DFT results

[HSE06] Ir3La2MnP4 (P-4m2): E_f = -0.97 eV per atom
[N12] NiTa5W4 (P4/mmm): E_f = -0.07 eV per atom
[r²SCAN] AlTmZn (P6_3/mmc): E_f = -0.39 eV per atom
[rev-vdW-DF2] Pt3Se5Te3Zr (P3m1): E_f = -0.49 eV per atom
[r²SCAN] Ge2HgPd8 (C2/m): E_f = -0.35 eV per atom
[MS1] As2Ga3N (P3m1) (remark: doubtful: it includes the strain energy of another functional's geometry): E_f = -0.09 eV per atom
[optB86b-vdW] Al2Ir3Ta (P4/mmm) (remark: doubtful: it includes the strain energy of another functional's geometry): E_f = -0.87 eV per atom
[SevenNet-l3i5 (machine-learned potential)] Mg3Se5TeZn3 (P3m1): E_f = -0.92 eV per atom
[r²SCAN] CaN2Ti (I-42d): E_f = -1.59 eV per atom
[rev-vdW-DF2] NbSn2Te6 (C2/m): E_f = -0.19 eV per atom
[optPBE-vdW] Ca2LaPdPt2Sn3 (Amm2): E_f = -0.94 eV per atom
[rMS-RPBEl] Mg5OPb2Sr (Cm): E_f = -0.57 eV per atom